Q: What does r²SCAN give for Ge2Sb2TeSe2S2 (P-3m1, No. 164) (carriers: holes, per-atom: 0.1) (remark: the doped crystal may be unstable)?
A: The r2SCAN-calculated critical temperature for superconductivity at a hole doping level of 0.1 per atom is 21.5 K, the anisotropic Tc at a doping of 0.1 holes per atom (r2SCAN) is 21.3 K, the electron-phonon coupling strength calculated with r2SCAN at a hole concentration of 0.1 per atom is 2.29 and the r2SCAN logarithmically averaged phonon energy ħω_log at a doping of 0.1 holes per atom is 9.6 meV.

Task: estimate the r²SCAN result for ordered Mg0.5Cd0.5As2 (F222, No. 22) (carriers: holes, per-atom: 0.1).
Answer: r2SCAN-calculated critical temperature for superconductivity at a hole doping level of 0.1 per atom 8.9 K, anisotropic Tc at a doping of 0.1 holes per atom (r2SCAN) 9.9 K, electron-phonon coupling strength calculated with r2SCAN at a hole concentration of 0.1 per atom 1.21 and r2SCAN logarithmically averaged phonon energy ħω_log at a doping of 0.1 holes per atom 8.2 meV

Q: What does r²SCAN give for ordered Cd0.5Zn0.5As2 (F222, No. 22) (carriers: holes, per-atom: 0.1)?
A: The r2SCAN-calculated critical temperature for superconductivity at a hole doping level of 0.1 per atom is 12.7 K, the anisotropic Tc at a doping of 0.1 holes per atom (r2SCAN) is 12.8 K, the electron-phonon coupling strength calculated with r2SCAN at a hole concentration of 0.1 per atom is 1.41 and the r2SCAN logarithmically averaged phonon energy ħω_log at a doping of 0.1 holes per atom is 9.3 meV.

Q: What does r²SCAN give for CdHfN2 (R-3m, No. 166) (carriers: holes, per-atom: 0.1)?
A: The r2SCAN-calculated critical temperature for superconductivity at a hole doping level of 0.1 per atom is 0.0 K, the anisotropic Tc at a doping of 0.1 holes per atom (r2SCAN) is 0.1 K, the electron-phonon coupling strength calculated with r2SCAN at a hole concentration of 0.1 per atom is 0.29 and the r2SCAN logarithmically averaged phonon energy ħω_log at a doping of 0.1 holes per atom is 25.7 meV.

Q: What does r²SCAN give for chalcopyrite BeSiP2 (carriers: holes, per-atom: 0.1)?
A: The r2SCAN-calculated critical temperature for superconductivity at a hole doping level of 0.1 per atom is 3.2 K, the anisotropic Tc at a doping of 0.1 holes per atom (r2SCAN) is 3.1 K, the electron-phonon coupling strength calculated with r2SCAN at a hole concentration of 0.1 per atom is 0.47 and the r2SCAN logarithmically averaged phonon energy ħω_log at a doping of 0.1 holes per atom is 34.3 meV.

Task: estimate the r²SCAN result for Ca3Mg6Ge2Si3 (P63/m, No. 176) (carriers: holes, per-atom: 0.1).
Answer: r2SCAN-calculated critical temperature for superconductivity at a hole doping level of 0.1 per atom 8.7 K, anisotropic Tc at a doping of 0.1 holes per atom (r2SCAN) 9.6 K, electron-phonon coupling strength calculated with r2SCAN at a hole concentration of 0.1 per atom 0.91 and r2SCAN logarithmically averaged phonon energy ħω_log at a doping of 0.1 holes per atom 12.9 meV

Task: estimate the r²SCAN result for Sm3MgAlS7 (P63, No. 173) (carriers: holes, per-atom: 0.1).
Answer: r2SCAN-calculated critical temperature for superconductivity at a hole doping level of 0.1 per atom 0.2 K, anisotropic Tc at a doping of 0.1 holes per atom (r2SCAN) 0.2 K, electron-phonon coupling strength calculated with r2SCAN at a hole concentration of 0.1 per atom 0.35 and r2SCAN logarithmically averaged phonon energy ħω_log at a doping of 0.1 holes per atom 14.9 meV

Task: estimate the r²SCAN result for GeSi2P4 (I-42m, No. 121) (carriers: holes, per-atom: 0.1).
Answer: r2SCAN-calculated critical temperature for superconductivity at a hole doping level of 0.1 per atom 0.9 K, anisotropic Tc at a doping of 0.1 holes per atom (r2SCAN) 1.0 K, electron-phonon coupling strength calculated with r2SCAN at a hole concentration of 0.1 per atom 0.43 and r2SCAN logarithmically averaged phonon energy ħω_log at a doping of 0.1 holes per atom 16.3 meV

Q: What does r²SCAN give for SrAg2SiS4 (I222, No. 23) (carriers: holes, per-atom: 0.1)?
A: The r2SCAN-calculated critical temperature for superconductivity at a hole doping level of 0.1 per atom is 0.3 K, the anisotropic Tc at a doping of 0.1 holes per atom (r2SCAN) is 0.4 K, the electron-phonon coupling strength calculated with r2SCAN at a hole concentration of 0.1 per atom is 0.38 and the r2SCAN logarithmically averaged phonon energy ħω_log at a doping of 0.1 holes per atom is 9.9 meV.

Q: What does r²SCAN give for NaSbTe2 (R-3m, No. 166) (carriers: holes, per-atom: 0.1)?
A: The r2SCAN-calculated critical temperature for superconductivity at a hole doping level of 0.1 per atom is 1.3 K, the anisotropic Tc at a doping of 0.1 holes per atom (r2SCAN) is 1.6 K, the electron-phonon coupling strength calculated with r2SCAN at a hole concentration of 0.1 per atom is 0.54 and the r2SCAN logarithmically averaged phonon energy ħω_log at a doping of 0.1 holes per atom is 7.9 meV.

Task: estimate the r²SCAN result for ordered Mg0.5Cd0.5Sb2 (F222, No. 22) (carriers: holes, per-atom: 0.1).
Answer: r2SCAN-calculated critical temperature for superconductivity at a hole doping level of 0.1 per atom 7.6 K, anisotropic Tc at a doping of 0.1 holes per atom (r2SCAN) 7.7 K, electron-phonon coupling strength calculated with r2SCAN at a hole concentration of 0.1 per atom 1.22 and r2SCAN logarithmically averaged phonon energy ħω_log at a doping of 0.1 holes per atom 6.9 meV

Q: What does r²SCAN give for Al3Sb4 (R3m, No. 160) (carriers: holes, per-atom: 0.1)?
A: The r2SCAN-calculated critical temperature for superconductivity at a hole doping level of 0.1 per atom is 0.3 K, the anisotropic Tc at a doping of 0.1 holes per atom (r2SCAN) is 0.3 K, the electron-phonon coupling strength calculated with r2SCAN at a hole concentration of 0.1 per atom is 0.38 and the r2SCAN logarithmically averaged phonon energy ħω_log at a doping of 0.1 holes per atom is 11.2 meV.

Q: What does r²SCAN give for AlSb (aluminum antimonide) (Cm, No. 8) (carriers: holes, per-atom: 0.1)?
A: The r2SCAN-calculated critical temperature for superconductivity at a hole doping level of 0.1 per atom is 4.4 K, the anisotropic Tc at a doping of 0.1 holes per atom (r2SCAN) is 4.7 K, the electron-phonon coupling strength calculated with r2SCAN at a hole concentration of 0.1 per atom is 0.75 and the r2SCAN logarithmically averaged phonon energy ħω_log at a doping of 0.1 holes per atom is 10.5 meV.

Task: estimate the r²SCAN result for chalcopyrite zinc silicon phosphide (carriers: holes, per-atom: 0.1).
Answer: r2SCAN-calculated critical temperature for superconductivity at a hole doping level of 0.1 per atom 1.7 K, anisotropic Tc at a doping of 0.1 holes per atom (r2SCAN) 1.8 K, electron-phonon coupling strength calculated with r2SCAN at a hole concentration of 0.1 per atom 0.45 and r2SCAN logarithmically averaged phonon energy ħω_log at a doping of 0.1 holes per atom 22.2 meV

Task: estimate the r²SCAN result for Y2S3 (yttrium(III) sulfide) (Pnma, No. 62) (carriers: holes, per-atom: 0.1).
Answer: r2SCAN-calculated critical temperature for superconductivity at a hole doping level of 0.1 per atom 1.3 K, anisotropic Tc at a doping of 0.1 holes per atom (r2SCAN) 1.2 K, electron-phonon coupling strength calculated with r2SCAN at a hole concentration of 0.1 per atom 0.45 and r2SCAN logarithmically averaged phonon energy ħω_log at a doping of 0.1 holes per atom 16.9 meV

Task: estimate the r²SCAN result for beta-gallium(II) sulfide (P63/mmc, No. 194) (carriers: holes, per-atom: 0.1).
Answer: r2SCAN-calculated critical temperature for superconductivity at a hole doping level of 0.1 per atom 2.8 K, anisotropic Tc at a doping of 0.1 holes per atom (r2SCAN) 3.1 K, electron-phonon coupling strength calculated with r2SCAN at a hole concentration of 0.1 per atom 0.59 and r2SCAN logarithmically averaged phonon energy ħω_log at a doping of 0.1 holes per atom 12.1 meV